- α-Al2O3 (0001) (hydroxylated, bridging OH: 15.3 nm⁻²), surface O atom (bonded to 2 H and 2 Al; donating 3 H bonds to O; level with the adsorbate-free surface's top heavy atom) beside reacted hexafluoroacetylacetone (enol) (split into C5HF6O2 (with no bond to the surface) and H (on O)), adsorbate coverage of 0.73 per nm²: r²SCAN+rVV10 (remark: other products may be lower) minimum bond distance r_min(O–H) 1.00 Å, maximum O–H bond length 1.02 Å, minimum bond distance r_min(O–Al) 1.91 Å, maximum O–Al bond length 2.13 Å, min. donated HB length (H···O) 1.56 Å
- HfO2 (amorphous, 6.7 surface OH per nm²), surface O atom (bonded to 2 H and Hf; donating 2 H bonds to O; 1.3 Å below the adsorbate-free surface's top heavy atom) beside reacted tBuCOOH (split into C5H9O2 (on Hf) and H (on O)), adsorbate coverage of 0.84 per nm²: r²SCAN+rVV10 (remark: one small patch, and a learned potential made the glass; other products may be lower) minimum bond distance r_min(O–H) 0.98 Å, maximum O–H bond length 1.02 Å, O-Hf bond distance 2.17 Å, min. donated HB length (H···O) 1.60 Å